{"formula": "diamond cubic Si", "sg": "#227", "case": "V_{Si}-C_{Si} associate, in its lowest form at each charge", "xc": "DFT-r2SCAN", "lowest of the three principal elastic dipole components, charge -1, Fermi level pinned to the VBM (positive = lattice dilation) [eV]": -34.3, "middle eigenvalue of the elastic dipole tensor, charge state -1, EF at the valence band maximum (positive for lattice expansion) [eV]": -18.3, "maximum eigenvalue of the elastic dipole tensor Pij for q = -1 and EF = E_VBM (positive = expansive) [eV]": -4.3}
{"formula": "face-centered cubic Ir", "case": "S_{Ir} defect", "xc": "RPBE", "remark": "the same calculation in PBEsol missed its lab check", "lowest eigenvalue of the elastic dipole tensor (positive for lattice expansion) [eV]": 4.5, "second-largest principal component of the elastic dipole tensor (positive if the defect expands the lattice) [eV]": 4.5, "largest principal value of the elastic dipole tensor (positive for lattice expansion) [eV]": 6.2}
{"formula": "wurtzite AlN", "sg": "#186", "case": "Mg_{Al} defect, in its lowest form at each charge", "xc": "DFT-HSE06", "remark": "not checked against measurements", "lowest of the three principal elastic dipole components, charge -1, Fermi level pinned to the VBM (positive = lattice dilation) [eV]": -0.3, "middle eigenvalue of the elastic dipole tensor, charge state -1, EF at the valence band maximum (positive for lattice expansion) [eV]": 10.9, "maximum eigenvalue of the elastic dipole tensor Pij for q = -1 and EF = E_VBM (positive = expansive) [eV]": 10.9}
{"formula": "alpha-Al2O3", "sg": "R-3c", "case": "N on O's site next to a vacancy of Al, in its lowest form at each charge", "xc": "DFT-HSE06", "remark": "the supercell may bias an open shell's anisotropy; not checked against measurements", "lowest of the three principal elastic dipole components, charge -1, Fermi level pinned to the VBM (positive = lattice dilation) [eV]": -3.2, "middle eigenvalue of the elastic dipole tensor, charge state -1, EF at the valence band maximum (positive for lattice expansion) [eV]": 7.4, "maximum eigenvalue of the elastic dipole tensor Pij for q = -1 and EF = E_VBM (positive = expansive) [eV]": 16.1}
{"formula": "4H-SiC", "case": "O_{i}-O_{i} associate, in its lowest form at each charge", "xc": "DFT-r2SCAN", "remark": "not checked against measurements", "lowest of the three principal elastic dipole components, charge -2, Fermi level pinned to the VBM (positive = lattice dilation) [eV]": 15.6, "middle eigenvalue of the elastic dipole tensor, charge state -2, EF at the valence band maximum (positive for lattice expansion) [eV]": 17.9, "maximum eigenvalue of the elastic dipole tensor Pij for q = -2 and EF = E_VBM (positive = expansive) [eV]": 41.4}
{"formula": "HfZrO4", "sg": "#7", "case": "H_{i}-W_{Hf} associate, an ordered alloy, in its lowest form at each charge", "xc": "DFT-r2SCAN", "remark": "the supercell may bias an open shell's anisotropy; not checked against measurements", "lowest of the three principal elastic dipole components, charge -1, Fermi level pinned to the VBM (positive = lattice dilation) [eV]": -1.7, "middle eigenvalue of the elastic dipole tensor, charge state -1, EF at the valence band maximum (positive for lattice expansion) [eV]": 3.0, "maximum eigenvalue of the elastic dipole tensor Pij for q = -1 and EF = E_VBM (positive = expansive) [eV]": 12.3}
{"formula": "wurtzite ZnO", "sg": "P63mc", "case": "Cu on Zn's site next to Li on Zn's site, in its lowest form at each charge", "xc": "DFT-HSE06", "remark": "not checked against measurements", "lowest of the three principal elastic dipole components, charge -1, Fermi level pinned to the VBM (positive = lattice dilation) [eV]": -3.7, "middle eigenvalue of the elastic dipole tensor, charge state -1, EF at the valence band maximum (positive for lattice expansion) [eV]": -2.9, "maximum eigenvalue of the elastic dipole tensor Pij for q = -1 and EF = E_VBM (positive = expansive) [eV]": -2.8}
{"formula": "beta-Ga2O3", "sg": "#12", "case": "Ca_{Ga} defect, in its lowest form at each charge", "xc": "DD-r2SCAN", "remark": "the supercell may bias an open shell's anisotropy; not checked against measurements", "lowest of the three principal elastic dipole components, charge +1, Fermi level pinned to the VBM (positive = lattice dilation) [eV]": 12.6, "middle eigenvalue of the elastic dipole tensor, charge state +1, EF at the valence band maximum (positive for lattice expansion) [eV]": 17.0, "maximum eigenvalue of the elastic dipole tensor Pij for q = +1 and EF = E_VBM (positive = expansive) [eV]": 21.0}
{"formula": "α-Ti", "sg": "#194", "case": "Sc_{Ti} defect", "xc": "DFT-r2SCAN", "remark": "the same calculation in PBEsol missed its lab check", "lowest eigenvalue of the elastic dipole tensor (positive for lattice expansion) [eV]": 3.3, "second-largest principal component of the elastic dipole tensor (positive if the defect expands the lattice) [eV]": 4.5, "largest principal value of the elastic dipole tensor (positive for lattice expansion) [eV]": 4.5}
{"formula": "beta-Si3N4", "case": "O_{i}-P_{Si} associate, in its lowest form at each charge", "xc": "DFT-r2SCAN", "remark": "not checked against measurements", "lowest of the three principal elastic dipole components, charge -1, Fermi level pinned to the VBM (positive = lattice dilation) [eV]": -5.7, "middle eigenvalue of the elastic dipole tensor, charge state -1, EF at the valence band maximum (positive for lattice expansion) [eV]": 6.1, "maximum eigenvalue of the elastic dipole tensor Pij for q = -1 and EF = E_VBM (positive = expansive) [eV]": 9.6}
{"formula": "C", "sg": "Fd-3m", "case": "Se on C's site, in its lowest form at each charge", "xc": "DFT-HSE06", "lowest of the three principal elastic dipole components, charge +1, Fermi level pinned to the VBM (positive = lattice dilation) [eV]": 22.4, "middle eigenvalue of the elastic dipole tensor, charge state +1, EF at the valence band maximum (positive for lattice expansion) [eV]": 41.3, "maximum eigenvalue of the elastic dipole tensor Pij for q = +1 and EF = E_VBM (positive = expansive) [eV]": 41.3}
{"formula": "GaN", "case": "technetium-on-gallium substitution, in its lowest form at each charge", "xc": "DFT-HSE06", "remark": "not checked against measurements", "algebraically smallest eigenvalue of Pij, the elastic dipole tensor, in the 0 charge state (positive if the crystal expands) [eV]": 2.9, "P2 (q = 0), elastic dipole tensor eigenvalue with P1 ≤ P2 ≤ P3 (positive for expansion) [eV]": 5.5, "P1 in the 0 charge state (elastic dipole principal values ordered P1 ≥ P2 ≥ P3, positive for dilatation of the crystal) [eV]": 5.5}
{"formula": "fluorite-type CoSi2", "sg": "#225", "case": "V_{Co}-Mo_{Co} associate, in the lowest form on its migration path", "xc": "RPBE", "remark": "not checked against measurements", "lowest eigenvalue of the elastic dipole tensor (positive for lattice expansion) [eV]": 2.5, "second-largest principal component of the elastic dipole tensor (positive if the defect expands the lattice) [eV]": 6.6, "largest principal value of the elastic dipole tensor (positive for lattice expansion) [eV]": 7.3}
{"formula": "InGaZnO4", "sg": "#10", "case": "Sn_{Ga}-Li_{Zn} associate, with its cations ordered, in its lowest form at each charge", "xc": "DD-r2SCAN", "remark": "the pair may not be bound; the supercell may bias an open shell's anisotropy; not checked against measurements", "lowest of the three principal elastic dipole components, charge +2, Fermi level pinned to the VBM (positive = lattice dilation) [eV]": 7.9, "middle eigenvalue of the elastic dipole tensor, charge state +2, EF at the valence band maximum (positive for lattice expansion) [eV]": 11.3, "maximum eigenvalue of the elastic dipole tensor Pij for q = +2 and EF = E_VBM (positive = expansive) [eV]": 21.2}
{"formula": "sphalerite ZnSe", "case": "H_{i}-H_{i} associate, in its lowest form at each charge", "xc": "DFT-HSE06", "remark": "not checked against measurements", "algebraically smallest eigenvalue of Pij, the elastic dipole tensor, in the 0 charge state (positive if the crystal expands) [eV]": 2.2, "P2 (q = 0), elastic dipole tensor eigenvalue with P1 ≤ P2 ≤ P3 (positive for expansion) [eV]": 2.7, "P1 in the 0 charge state (elastic dipole principal values ordered P1 ≥ P2 ≥ P3, positive for dilatation of the crystal) [eV]": 2.7}
{"formula": "alpha-quartz GeO2", "case": "H_{i}-V_{Ge} associate, in its lowest form at each charge", "xc": "DFT-r2SCAN", "remark": "the supercell may bias an open shell's anisotropy; not checked against measurements", "algebraically smallest eigenvalue of Pij, the elastic dipole tensor, in the 0 charge state (positive if the crystal expands) [eV]": -9.7, "P2 (q = 0), elastic dipole tensor eigenvalue with P1 ≤ P2 ≤ P3 (positive for expansion) [eV]": -2.5, "P1 in the 0 charge state (elastic dipole principal values ordered P1 ≥ P2 ≥ P3, positive for dilatation of the crystal) [eV]": 5.4}
{"formula": "baddeleyite-type HfO2", "case": "H_{i}-Mg_{Hf} associate, in its lowest form at each charge", "xc": "DD-r2SCAN", "remark": "not checked against measurements", "lowest of the three principal elastic dipole components, charge -1, Fermi level pinned to the VBM (positive = lattice dilation) [eV]": -3.4, "middle eigenvalue of the elastic dipole tensor, charge state -1, EF at the valence band maximum (positive for lattice expansion) [eV]": 0.0, "maximum eigenvalue of the elastic dipole tensor Pij for q = -1 and EF = E_VBM (positive = expansive) [eV]": 6.0}
{"formula": "baddeleyite (ZrO2)", "case": "V_{O}-Cl_{O} associate, in the lowest form on its migration path", "xc": "DFT-r2SCAN", "remark": "a rival form or path lies close; not checked against measurements", "lowest of the three principal elastic dipole components, charge +1, Fermi level pinned to the VBM (positive = lattice dilation) [eV]": -3.5, "middle eigenvalue of the elastic dipole tensor, charge state +1, EF at the valence band maximum (positive for lattice expansion) [eV]": 4.1, "maximum eigenvalue of the elastic dipole tensor Pij for q = +1 and EF = E_VBM (positive = expansive) [eV]": 16.8}
{"formula": "quartz (SiO2)", "sg": "#154", "case": "F_{O}-As_{Si} associate, in its lowest form at each charge", "xc": "DD-r2SCAN", "remark": "not checked against measurements", "algebraically smallest eigenvalue of Pij, the elastic dipole tensor, in the 0 charge state (positive if the crystal expands) [eV]": 2.2, "P2 (q = 0), elastic dipole tensor eigenvalue with P1 ≤ P2 ≤ P3 (positive for expansion) [eV]": 6.7, "P1 in the 0 charge state (elastic dipole principal values ordered P1 ≥ P2 ≥ P3, positive for dilatation of the crystal) [eV]": 9.1}
{"formula": "cubic BAs", "sg": "#216", "case": "H_{i}-H_{i} associate, in its lowest form at each charge", "xc": "DFT-r2SCAN", "remark": "not checked against measurements", "algebraically smallest eigenvalue of Pij, the elastic dipole tensor, in the 0 charge state (positive if the crystal expands) [eV]": 6.8, "P2 (q = 0), elastic dipole tensor eigenvalue with P1 ≤ P2 ≤ P3 (positive for expansion) [eV]": 6.8, "P1 in the 0 charge state (elastic dipole principal values ordered P1 ≥ P2 ≥ P3, positive for dilatation of the crystal) [eV]": 17.0}
{"formula": "hcp Ru", "case": "V_{Ru} defect, in the lowest form on its migration path", "xc": "RPBE", "remark": "the same calculation in PBEsol missed its lab check", "lowest eigenvalue of the elastic dipole tensor (positive for lattice expansion) [eV]": -7.6, "second-largest principal component of the elastic dipole tensor (positive if the defect expands the lattice) [eV]": -7.5, "largest principal value of the elastic dipole tensor (positive for lattice expansion) [eV]": -7.5}
{"formula": "rutile SnO2", "sg": "#136", "case": "N_{O}-N_{O} associate, in its lowest form at each charge", "xc": "DFT-r2SCAN", "remark": "the supercell may bias an open shell's anisotropy; not checked against measurements", "lowest of the three principal elastic dipole components, charge -1, Fermi level pinned to the VBM (positive = lattice dilation) [eV]": 5.3, "middle eigenvalue of the elastic dipole tensor, charge state -1, EF at the valence band maximum (positive for lattice expansion) [eV]": 8.6, "maximum eigenvalue of the elastic dipole tensor Pij for q = -1 and EF = E_VBM (positive = expansive) [eV]": 8.7}
{"formula": "zinc-blende SiGe", "case": "V_{Si}-Ga_{Si} associate, an ordered alloy, in its lowest form at each charge", "xc": "DD-r2SCAN", "remark": "not checked against measurements", "algebraically smallest eigenvalue of Pij, the elastic dipole tensor, in the 0 charge state (positive if the crystal expands) [eV]": -12.0, "P2 (q = 0), elastic dipole tensor eigenvalue with P1 ≤ P2 ≤ P3 (positive for expansion) [eV]": -3.6, "P1 in the 0 charge state (elastic dipole principal values ordered P1 ≥ P2 ≥ P3, positive for dilatation of the crystal) [eV]": 2.8}
{"formula": "bixbyite In2O3", "case": "Os_{In} defect, in its lowest form at each charge", "xc": "DFT-HSE06", "remark": "the supercell may bias an open shell's anisotropy; not checked against measurements", "lowest of the three principal elastic dipole components, charge +2, Fermi level pinned to the VBM (positive = lattice dilation) [eV]": -4.8, "middle eigenvalue of the elastic dipole tensor, charge state +2, EF at the valence band maximum (positive for lattice expansion) [eV]": -4.8, "maximum eigenvalue of the elastic dipole tensor Pij for q = +2 and EF = E_VBM (positive = expansive) [eV]": -0.9}